Simulation summary

When Mg$_{2}$Zn$_{2}$SiGeO$_{8}$ (space group Imm2) is calculated with DFT (PBEsol), the hole effective mass (harmonic mean over directions) is 1.164 m_0 and the enthalpy of mixing ΔH$_{mix}$ from the Imma end members MgZnSiO$_{4}$ and MgZnGeO$_{4}$ is 3.768 meV/atom.

We ran DFT (PBEsol) on Al$_{4}$AsP$_{3}$O$_{16}$ (space group I$\bar{4}$) (remark: doubtful) and found that its hole effective mass (harmonic mean over directions) is 6.721 m_0.

When Ca2ZrTiO6 (space group I4/m) is calculated with DFT (PBE) (remark: doubtful), the hole effective mass (harmonic mean over directions) is 0.743 m_0.

When Sc$_{2}$Al$_{3}$In$_{3}$O$_{12}$ (space group R3) is calculated with DFT (PBEsol) (remark: doubtful), the hole effective mass (harmonic mean over directions) is 3.663 m_0.

When YGaO$_{3}$ (space group R3c) is calculated with r2SCAN meta-GGA, the hole effective mass (harmonic mean over directions) is 2.721 m_0.

We ran r2SCAN meta-GGA on WMoO$_{6}$ (space group Pmc2$_{1}$) and found that its hole effective mass (harmonic mean over directions) is 1.725 m_0.

When a sheet of GaSe (space group P-6m2) (1 layer) is calculated with PBE+D3(BJ), the hole effective mass (harmonic mean over directions) is 3.019 m_0.

When Mo$_{4}$Se$_{5}$S$_{3}$ (space group Cm) is calculated with r²SCAN+D3(BJ), the hole effective mass (harmonic mean over directions) is 0.851 m_0.

When Mg$_{2}$HgZnSe$_{4}$ (space group Cm) is calculated with DFT (PBEsol), the hole effective mass (harmonic mean over directions) is 0.358 m_0, the G$_{VRH}$ is 16.34 GPa and the E$_{VRH}$ is 44.35 GPa.

When HZO (space group I4$_{1}$/a) is calculated with r2SCAN meta-GGA (remark: doubtful), the hole effective mass (harmonic mean over directions) is 1.262 m_0.

We ran rSCAN on Hf2Zr2S4TeSe3 (space group P1) and found that its hole effective mass (harmonic mean over directions) is 1.843 m_0.

We ran DFT (PBEsol) on Na$_{2}$SrGeS$_{4}$ (space group I$\bar{4}$2m) and found that its hole effective mass (harmonic mean over directions) is 1.233 m_0 and its maximum phonon frequency at Γ (simulation cell) is 372.8 cm-1.

We ran DFT (PBE) on a 2D sheet of HfPt$_{2}$S$_{6}$ (space group C2/m) (2L) and found that its hole effective mass (harmonic mean over directions) is 2.657 m_0.

We ran DFT (PBEsol) on Na$_{4}$Zn$_{4}$SiCSe$_{2}$ (space group I4mm) and found that its hole effective mass (harmonic mean over directions) is 1.355 m_0 and its enthalpy of mixing ΔH$_{mix}$ from the P4mm end members Na$_{2}$Zn$_{2}$CSe and Na$_{2}$Zn$_{2}$SiSe is -8.250 meV/atom.

We ran DFT (PBEsol) on SnGe$_{3}$Se$_{2}$Te$_{2}$ (space group Cm) (remark: doubtful) and found that its hole effective mass (harmonic mean over directions) is 0.183 m_0.

We ran DFT (PBEsol) on Cd2In3AlO8 (space group R-3m) (remark: doubtful) and found that its hole effective mass (harmonic mean over directions) is 1.569 m_0.

When In$_{2}$SeS (space group R3m) is calculated with DFT-LDA, the hole effective mass (harmonic mean over directions) is 0.149 m_0.

We ran r2SCAN meta-GGA on Y$_{2}$Sc$_{3}$InN$_{6}$ (space group Pm) and found that its hole effective mass (harmonic mean over directions) is 0.417 m_0 and its enthalpy of mixing ΔH$_{mix}$ from the Cmcm end members YSc$_{2}$N$_{3}$ and YIn$_{2}$N$_{3}$ is 11.66 meV/atom.

When TaAsO$_{5}$ (space group C2/c) is calculated with DFT (PBE) (remark: doubtful), the hole effective mass (harmonic mean over directions) is 2.801 m_0.

We ran PBE+D3 on a 2D sheet of InAlS$_{3}$ (space group Cm) (3L) and found that its hole effective mass (harmonic mean over directions) is 0.540 m_0.

When NaBiSSe (space group R3m) is calculated with r²SCAN+D4 (remark: doubtful), the hole effective mass (harmonic mean over directions) is 0.772 m_0.

We ran PBE+D3(BJ) on zirconium nitride bromide (space group R$\bar{3}$m) and found that its hole effective mass (harmonic mean over directions) is 0.872 m_0.

When a 2D sheet of 3R-MoSSe (2L) is calculated with PBE+D3(BJ), the hole effective mass (harmonic mean over directions) is 1.026 m_0.

We ran DFT (PBEsol) on Rb$_{2}$K$_{2}$AlGa$_{3}$H$_{16}$ (space group Fmmm) and found that its hole effective mass (harmonic mean over directions) is 0.376 m_0.

When alpha-mercurous molybdate is calculated with r²SCAN+rVV10, the hole effective mass (harmonic mean over directions) is 0.558 m_0.

When NaLiCl$_{2}$ (space group P4/mmm) is calculated with r2SCAN meta-GGA, the hole effective mass (harmonic mean over directions) is 1.230 m_0.

We ran revTPSS on a sheet of Ga2TeSe (space group P63mc) (3 layers) and found that its hole effective mass (harmonic mean over directions) is 1.742 m_0.

We ran DFT (PBE) on HfGeSi$_{4}$N$_{8}$ (space group Pm) and found that its hole effective mass (harmonic mean over directions) is 1.317 m_0.

When KRbSn$_{2}$O$_{3}$ (space group R$\bar{3}$m) is calculated with DFT-LDA, the hole effective mass (harmonic mean over directions) is 0.159 m_0, the G$_{VRH}$ is 24.94 GPa, the E$_{VRH}$ is 60.10 GPa, the elastic tensor component C$_{11}$ is 89.61 GPa, the elastic tensor component C$_{12}$ is 26.34 GPa and the elastic tensor component C$_{13}$ is 7.35 GPa.

We ran DFT (PBE) on ScInN2 (space group P4/mmm) (remark: doubtful) and found that its hole effective mass (harmonic mean over directions) is 0.512 m_0.

When a 2D sheet of Janus SnSSe (space group P3m1) (2L) is calculated with DFT-LDA, the hole effective mass (harmonic mean over directions) is 0.381 m_0.

We ran DFT (PBEsol) on NaLi3I4 (space group Pm-3m) (remark: doubtful) and found that its hole effective mass (harmonic mean over directions) is 0.669 m_0.